Calculated properties

r2SCAN+SOC predicts that hole carriers in tetragonal CaPdF4 (space group I4/mcm) (remark: The undoped crystal's own electrons and holes change the coefficient by 10 μV/K or more up to 10¹⁹ per cm³ at 900 K, and the second set's often at heavier doping and lower temperature too. Those values, of which some even have their sign reversed, hang on the gap, and on giving electrons and holes the same relaxation time. r2SCAN usually makes a gap too narrow. HSE06 gives these bands a gap of 3.42 eV; The holes are so heavy that they may hop rather than move in bands, which the calculation assumes) has a Seebeck coefficient at 600 K (doping 1e+18 per cm³) of 851 μV/K, a Seebeck coefficient at 600 K (doping 1e+19 per cm³) of 653 μV/K, a Seebeck coefficient at 600 K (doping 1e+20 per cm³) of 454 μV/K and a Seebeck coefficient at 600 K (doping 1e+21 per cm³) of 254 μV/K. HSE06+SOC predicts that mobile electrons in tetragonal BaAuTeF (space group P4/nmm) has a Seebeck coefficient at 600 K (doping 1e+18 per cm³) of -505 μV/K, a Seebeck coefficient at 600 K (doping 1e+19 per cm³) of -309 μV/K, a Seebeck coefficient at 600 K (doping 1e+20 per cm³) of -135 μV/K and a Seebeck coefficient at 600 K (doping 1e+21 per cm³) of -43 μV/K. r2SCAN+SOC gives hole carriers in cubic Cu3N (remark: The undoped crystal's own electrons and holes change the coefficient by 10 μV/K or more up to 10¹⁸ per cm³ at 300 K, up to 10²⁰ at 600 K and up to 10²⁰ at 900 K, and the second set's often at heavier doping and lower temperature too. Those values, of which some even have their sign reversed, hang on the gap, and on giving electrons and holes the same relaxation time. r2SCAN usually makes a gap too narrow. HSE06 gives these bands a gap of 0.76 eV) a Seebeck coefficient at 600 K (doping 1e+18 per cm³) of -168 μV/K, a Seebeck coefficient at 600 K (doping 1e+19 per cm³) of -78 μV/K, a Seebeck coefficient at 600 K (doping 1e+20 per cm³) of 235 μV/K and a Seebeck coefficient at 600 K (doping 1e+21 per cm³) of 112 μV/K. r2SCAN+SOC gives hole carriers in orthorhombic TaNiAs (space group Pnma) (remark: The undoped crystal's own electrons and holes change the coefficient by 10 μV/K or more up to 10²¹ per cm³ at 300 K, up to 10²¹ at 600 K and up to 10²¹ at 900 K, and the second set's often at heavier doping and lower temperature too. Those values hang on the overlap, and on giving electrons and holes the same relaxation time. r2SCAN can close a real gap. HSE06 gives these bands no gap) a Seebeck coefficient at 600 K (doping 1e+18 per cm³) of 22 μV/K, a Seebeck coefficient at 600 K (doping 1e+19 per cm³) of 23 μV/K, a Seebeck coefficient at 600 K (doping 1e+20 per cm³) of 33 μV/K and a Seebeck coefficient at 600 K (doping 1e+21 per cm³) of 66 μV/K. r2SCAN+SOC predicts that mobile electrons in triclinic Na2S2O8 (space group P-1) (remark: The electrons are so heavy that they may hop rather than move in bands, which the calculation assumes) has a Seebeck coefficient at 600 K (doping 1e+18 per cm³) of -800 μV/K, a Seebeck coefficient at 600 K (doping 1e+19 per cm³) of -602 μV/K, a Seebeck coefficient at 600 K (doping 1e+20 per cm³) of -403 μV/K and a Seebeck coefficient at 600 K (doping 1e+21 per cm³) of -199 μV/K. r2SCAN+SOC predicts that mobile electrons in tetragonal MgGaAlSe4 (space group I-4) has a Seebeck coefficient at 600 K (doping 1e+18 per cm³) of -481 μV/K, a Seebeck coefficient at 600 K (doping 1e+19 per cm³) of -297 μV/K, a Seebeck coefficient at 600 K (doping 1e+20 per cm³) of -174 μV/K and a Seebeck coefficient at 600 K (doping 1e+21 per cm³) of -89 μV/K. r2SCAN+SOC gives holes in K2Cd(SeO3)2 (space group R-3m) (remark: The holes are so heavy that they may hop rather than move in bands, which the calculation assumes) a Seebeck coefficient at 600 K (doping 1e+18 per cm³) of 818 μV/K, a Seebeck coefficient at 600 K (doping 1e+19 per cm³) of 620 μV/K, a Seebeck coefficient at 600 K (doping 1e+20 per cm³) of 421 μV/K and a Seebeck coefficient at 600 K (doping 1e+21 per cm³) of 218 μV/K. r2SCAN+SOC gives hole carriers in chlorspodiosite (Ca2(PO4)Cl) a Seebeck coefficient at 600 K (doping 1e+18 per cm³) of 750 μV/K, a Seebeck coefficient at 600 K (doping 1e+19 per cm³) of 552 μV/K, a Seebeck coefficient at 600 K (doping 1e+20 per cm³) of 354 μV/K and a Seebeck coefficient at 600 K (doping 1e+21 per cm³) of 160 μV/K. r2SCAN+SOC gives mobile electrons in cubic Ag3NbS4 (space group P-43m) a Seebeck coefficient at 600 K (doping 1e+18 per cm³) of -719 μV/K, a Seebeck coefficient at 600 K (doping 1e+19 per cm³) of -521 μV/K, a Seebeck coefficient at 600 K (doping 1e+20 per cm³) of -324 μV/K and a Seebeck coefficient at 600 K (doping 1e+21 per cm³) of -136 μV/K. r2SCAN+SOC gives hole carriers in trigonal Rb3Sb2Br9 (space group P-3m1) a Seebeck coefficient at 600 K (doping 1e+18 per cm³) of 606 μV/K, a Seebeck coefficient at 600 K (doping 1e+19 per cm³) of 407 μV/K, a Seebeck coefficient at 600 K (doping 1e+20 per cm³) of 211 μV/K and a Seebeck coefficient at 600 K (doping 1e+21 per cm³) of 46 μV/K. r2SCAN+SOC predicts that hole carriers in cubic HoHO (space group F-43m) has a Seebeck coefficient at 600 K (doping 1e+18 per cm³) of 850 μV/K, a Seebeck coefficient at 600 K (doping 1e+19 per cm³) of 652 μV/K, a Seebeck coefficient at 600 K (doping 1e+20 per cm³) of 453 μV/K and a Seebeck coefficient at 600 K (doping 1e+21 per cm³) of 257 μV/K. HSE06+SOC predicts that holes in Na2GeO3 (space group Cmc21) has a Seebeck coefficient at 600 K (doping 1e+18 per cm³) of 824 μV/K, a Seebeck coefficient at 600 K (doping 1e+19 per cm³) of 625 μV/K, a Seebeck coefficient at 600 K (doping 1e+20 per cm³) of 427 μV/K and a Seebeck coefficient at 600 K (doping 1e+21 per cm³) of 229 μV/K. HSE06+SOC gives hole carriers in rhombohedral perovskite BaCeO3 a Seebeck coefficient at 600 K (doping 1e+18 per cm³) of 692 μV/K, a Seebeck coefficient at 600 K (doping 1e+19 per cm³) of 495 μV/K, a Seebeck coefficient at 600 K (doping 1e+20 per cm³) of 308 μV/K and a Seebeck coefficient at 600 K (doping 1e+21 per cm³) of 164 μV/K. r2SCAN+SOC gives holes in SeO2 (space group P212121) (remark: The holes are so heavy that they may hop rather than move in bands, which the calculation assumes) a Seebeck coefficient at 600 K (doping 1e+18 per cm³) of 874 μV/K, a Seebeck coefficient at 600 K (doping 1e+19 per cm³) of 675 μV/K, a Seebeck coefficient at 600 K (doping 1e+20 per cm³) of 477 μV/K and a Seebeck coefficient at 600 K (doping 1e+21 per cm³) of 276 μV/K. r2SCAN+SOC predicts that mobile electrons in rhombohedral MgTe (space group R3m) has a Seebeck coefficient at 600 K (doping 1e+18 per cm³) of -408 μV/K, a Seebeck coefficient at 600 K (doping 1e+19 per cm³) of -231 μV/K, a Seebeck coefficient at 600 K (doping 1e+20 per cm³) of -153 μV/K and a Seebeck coefficient at 600 K (doping 1e+21 per cm³) of -86 μV/K. r2SCAN+SOC predicts that hole carriers in rhombohedral ScIn3S6 (space group R3) has a Seebeck coefficient at 600 K (doping 1e+18 per cm³) of 751 μV/K, a Seebeck coefficient at 600 K (doping 1e+19 per cm³) of 553 μV/K, a Seebeck coefficient at 600 K (doping 1e+20 per cm³) of 356 μV/K and a Seebeck coefficient at 600 K (doping 1e+21 per cm³) of 173 μV/K. HSE06+SOC predicts that holes in Ba2Ca2Sb2S (space group I4/mmm) has a Seebeck coefficient at 600 K (doping 1e+18 per cm³) of 530 μV/K, a Seebeck coefficient at 600 K (doping 1e+19 per cm³) of 336 μV/K, a Seebeck coefficient at 600 K (doping 1e+20 per cm³) of 163 μV/K and a Seebeck coefficient at 600 K (doping 1e+21 per cm³) of 40 μV/K. r2SCAN+SOC gives hole carriers in orthorhombic KSrNb2O6F (space group Immm) a Seebeck coefficient at 600 K (doping 1e+18 per cm³) of 676 μV/K, a Seebeck coefficient at 600 K (doping 1e+19 per cm³) of 478 μV/K, a Seebeck coefficient at 600 K (doping 1e+20 per cm³) of 282 μV/K and a Seebeck coefficient at 600 K (doping 1e+21 per cm³) of 102 μV/K. r2SCAN+SOC predicts that mobile electrons in orthorhombic BaSr2As4 (space group Fdd2) (remark: The undoped crystal's own electrons and holes change the coefficient by 10 μV/K or more up to 10¹⁹ per cm³ at 900 K, and the second set's often at heavier doping and lower temperature too. Those values hang on the gap, and on giving electrons and holes the same relaxation time. r2SCAN usually makes a gap too narrow. HSE06 gives these bands a gap of 1.11 eV) has a Seebeck coefficient at 600 K (doping 1e+18 per cm³) of -546 μV/K, a Seebeck coefficient at 600 K (doping 1e+19 per cm³) of -353 μV/K, a Seebeck coefficient at 600 K (doping 1e+20 per cm³) of -174 μV/K and a Seebeck coefficient at 600 K (doping 1e+21 per cm³) of -74 μV/K. HSE06+SOC gives electrons in PbO2 (space group Pnma) a Seebeck coefficient at 600 K (doping 1e+18 per cm³) of -296 μV/K, a Seebeck coefficient at 600 K (doping 1e+19 per cm³) of -147 μV/K and a Seebeck coefficient at 600 K (doping 1e+20 per cm³) of -44 μV/K. r2SCAN+SOC predicts that hole carriers in 1T-ZrS2 (space group P-3m1) (remark: The undoped crystal's own electrons and holes change the coefficient by 10 μV/K or more up to 10¹⁸ per cm³ at 900 K, and the second set's often at heavier doping and lower temperature too. Those values hang on the gap, and on giving electrons and holes the same relaxation time. r2SCAN usually makes a gap too narrow. HSE06 gives these bands a gap of 1.66 eV) has a Seebeck coefficient at 600 K (doping 1e+18 per cm³) of 647 μV/K, a Seebeck coefficient at 600 K (doping 1e+19 per cm³) of 449 μV/K, a Seebeck coefficient at 600 K (doping 1e+20 per cm³) of 252 μV/K and a Seebeck coefficient at 600 K (doping 1e+21 per cm³) of 91 μV/K. r2SCAN+SOC predicts that mobile electrons in tetragonal MgInAlS4 (space group I-4) has a Seebeck coefficient at 600 K (doping 1e+18 per cm³) of -440 μV/K, a Seebeck coefficient at 600 K (doping 1e+19 per cm³) of -248 μV/K and a Seebeck coefficient at 600 K (doping 1e+20 per cm³) of -92 μV/K. r2SCAN+SOC predicts that holes in BaPd2P4 (space group I4/mmm) (remark: The undoped crystal's own electrons and holes change the coefficient by 10 μV/K or more up to 10²¹ per cm³ at 300 K, up to 10²¹ at 600 K and up to 10²¹ at 900 K, and the second set's often at heavier doping and lower temperature too. Those values hang on the overlap, and on giving electrons and holes the same relaxation time. r2SCAN can close a real gap. HSE06 gives these bands no gap) has a Seebeck coefficient at 600 K (doping 1e+18 per cm³) of 32 μV/K, a Seebeck coefficient at 600 K (doping 1e+19 per cm³) of 32 μV/K, a Seebeck coefficient at 600 K (doping 1e+20 per cm³) of 33 μV/K and a Seebeck coefficient at 600 K (doping 1e+21 per cm³) of 31 μV/K. HSE06+SOC predicts that mobile electrons in orthorhombic Ca2Ga2O5 (space group Ima2) has a Seebeck coefficient at 600 K (doping 1e+18 per cm³) of -443 μV/K, a Seebeck coefficient at 600 K (doping 1e+19 per cm³) of -249 μV/K and a Seebeck coefficient at 600 K (doping 1e+20 per cm³) of -90 μV/K.